Simulation summary

We ran r²SCAN + dilute-defect thermodynamics on Ni5Al3 (Cmmm) (0.2 at.% excess Ni, with the a axis shorter than b) (remark: this method missed its lab check on diffusion in compounds; a lower form of the defect may exist) and found that its effective activation energy at 300 °C of diffusion by the Ni antisite-vacancy pair, formation plus migration (along c) is 2.90 eV.